{"formula": "titanium phosphide TiP", "sg": "#194", "case": "(11-20) surface plane, 8.6 Å thick layer", "xc": "DFT (LDA)", "work function Φ [eV]": 4.51}
{"formula": "zinc-blende HgSe", "case": "(1 1 0) surface plane, 17.4 Å thick layer", "xc": "DFT-PBEsol", "VBM depth below vacuum [eV]": 5.22, "lab value": "HgSe (F-43m): ionisation energy 5.8 eV (photoelectric threshold)"}
{"formula": "NaLiTaNbO6", "sg": "C2", "xc": "PW91", "remark": "doubtful: it includes the strain energy of another functional's geometry", "energy relative to the composition-weighted average of Li2TaNbO6 and Na2TaNbO6 in their C2 forms [meV per atom]": -2.337}
{"formula": "In2Al3P4As", "sg": "R3m", "case": "Sn substituting for In (next to 4 P), 1 in 8", "xc": "DFT-PBE", "remark": "doubtful: it includes the strain energy of another functional's geometry", "substitution energy [eV]": 1.24}